Simulation summary

Calculations on the aqueous-phase attack of H2O on the oxide of SiGe (modeled by the Si(OH)$_{3}$-OGe(OH)$_{3}$ cluster) with rupture of the Si–O bond (associative pathway in pure water, 3 extra explicit H2O) with ωB97M-V/C-PCM//B3LYP-D4 (remark: this method missed its lab check; the change with temperature is unreliable) yield a log10 k (Eyring, per bond, k in s⁻¹, 80 °C, pure water) of -1.7 and a log10 k (Eyring, per bond, k in s⁻¹, 160 °C, pure water) of -1.1. Calculations on the reaction Si-O + NH3 → Si-NH2 + H-O of one molecule with one Si-O bond in Al$_{2}$SiO$_{5}$ glass (lowest value found among bonds of this type) with r²SCAN+rVV10 (remark: barely checked against measurements; a learned potential made the glass; probably about 0.2 eV too low, to judge by coupled cluster on molecules; the search is unsure in glasses with a metal; the attacked bond doesn't fully break) yield an energy of the activated complex relative to the free gas and the bare glass of 0.52 eV. With B2GP-PLYP-D3(BJ)//ωB97X-D3(BJ), we obtain for the splitting of a free BF$_{3}$ molecule into neutral BF$_{2}$ and F fragments (remark: not checked against measurements) a ΔE$_{diss}$(0 K) of 7.24 eV. Calculations on Mo(N(CH3)2)4 adsorbed on Mo(110) precovered with 9.1 C per nm² (supercell area of 1.75 nm²) with rev-vdW-DF2 (remark: this method missed its lab check on clean surfaces; the surface itself rearranges; the layer rearranges into a lower form than its reference; it may split as it lands; the layer has a lower arrangement that the search missed; may include a further rebuilding of the surface) yield an adsorption energy, with more negative values meaning stronger binding of -4.66 eV. With PBEsol ΔSCF on HSE06 geometries, we obtain for a Ga atom (bonded to 4 N at 1.88 to 2.29 Å; 2.0 Å from the defect's centre; 5.8 Å into the GaN from the interface at the N face (000-1) of GaN) at interstitial H (charge +1; 4.7 Å into the GaN from the interface at the Ga face (0001) of GaN) in a stack of SiO2 on the polar faces of GaN (remark: atoms' shifts narrowly missed their lab check; one small model of the interface) a ΔBE (Ga 2p, same atom, with defect minus without) of 1.02 eV, an initial-state contribution to the Ga 2p core-level shift relative to the same atom without the defect of 1.12 eV and a core-hole screening contribution to the Ga 2p shift with respect to the same atom in the absence of the defect of -0.10 eV. With DFT-PBEsol, we obtain for monoclinic P21/c Hf$_{0.5}$Zr$_{0.5}$O$_{2}$ with 12.5% cation-site Al doping and 3.12% of O sites vacant for charge compensation (lattice-matched to the polar phase's (001) plane under 0% biaxial strain, own minimum-energy orientation, cation disorder from a single Hf$_{14}$Zr$_{14}$Al$_{4}$O$_{62}$ SQS) (remark: not checked against measurements) a pseudocubic lattice parameter, shortest axis of 4.995 Å, a second-longest pseudocubic lattice parameter of 5.218 Å and a longest cell edge in the pseudocubic setting of 5.232 Å. Calculations on gaseous SiMeI3 (name: triiodo(methyl)silane) with CCSD(T)//ωB97X-D3(BJ) (remark: not checked against measurements) yield a vertical IE of 9.29 eV, an adiabatic ionization potential with rearrangement of the cation of 9.06 eV, a vertical EA of 0.13 eV, an electron affinity E(optimized neutral) − E(optimized anion) of 1.29 eV and an anion vertical electron detachment energy (VEDE) of 2.31 eV. With r²SCAN+rVV10//rev-vdW-DF2, we obtain for dissociation of adsorbed SiClI into SiCl* and I* on Si-terminated t-MoSi$_{2}$(112) (tetragonal) (remark: the same calculation in rev-vdW-DF2 missed its lab check) an activation energy from the adsorbed reactant of 0.11 eV. With DFT-r2SCAN, we obtain for a Zn atom (bonded to 4 O; 3.32 Å from the defect) at an O vacancy (charge 0; the missing O was bonded to 2 In and 3 Zn; nearest metals Zn at 1.7 Å, In at 2.0 Å, Zn at 2.2 Å, Zn at 2.6 Å and In at 2.6 Å) in a-In-Zn-O (cation ratio In:Zn = 1:1) (remark: not checked against measurements; a learned potential made the glass; with the core hole its sign may differ) an initial-state Zn 1s binding energy relative to the average for zinc in the defect-free film of 0.24 eV and a defect-induced initial-state shift in the Zn 1s binding energy of the same atom of 0.09 eV. Calculations on an O atom (bonded to 2 In and 1 Ga; 2.79 Å from the defect) at an O vacancy holding two H (charge 0; as two H on metals; the missing O was bonded to 1 In and 2 Ga; nearest metals Ga at 1.8 Å, In at 2.2 Å, Ga at 2.5 Å, Ga at 2.9 Å and Ga at 3.5 Å) in a-In-Ga-O (cation ratio In:Ga = 3:1) with LAK on r²SCAN geometries (remark: such values missed their lab check; a learned potential made the glass) yield a C_Q(¹⁷O) of 2.51 MHz. With DFT-r2SCAN, we obtain for an In atom (bonded to 6 O; 3.85 Å from the defect) at an O vacancy (charge +2; the missing O was bonded to 3 In and 1 Zn; nearest metals Zn at 2.5 Å, In at 2.6 Å, In at 2.7 Å, In at 2.7 Å and In at 3.0 Å) in a-In-Zn-O (cation ratio In:Zn = 5:1) (remark: not checked against measurements; a learned potential made the glass; without the cell's charged background, about 0.2 eV higher per unit of positive charge; with the core hole its sign may differ) an initial-state In 1s binding energy relative to the average for indium in the defect-free film of 0.01 eV and a defect-induced initial-state shift in the In 1s binding energy of the same atom of 0.14 eV. With DFT-r2SCAN, we obtain for B on Si's site next to S on O's site in alpha-quartz SiO2 (P3221) (charge -1) (remark: such values missed their lab check) a ΔE$_{B}$(O 1s) w.r.t. perfect bulk (initial-state approx., 1 atom, 1.9 Å from defect center) of -1.72 eV, a ΔE$_{B}$(O 1s) relative to the perfect crystal (initial state, mean of 2 atoms 2.0 Å from the defect centre) of -1.69 eV, a ΔE$_{B}$(O 1s) w.r.t. perfect bulk (initial-state approx., 1 atom, 3.3 Å from defect center) of -0.85 eV, a ΔE$_{B}$(O 1s) w.r.t. perfect bulk (initial-state approx., 1 atom, 3.4 Å from defect center) of -0.90 eV, a ΔE$_{B}$(O 1s) w.r.t. perfect bulk (initial-state approx., 1 atom, 3.7 Å from defect center) of -0.95 eV and an initial-state ΔE$_{B}$(O 1s), defective minus perfect crystal, for a single atom 3.8 Å from the defect centre (lower signed value of 2 site types there) of -0.90 eV.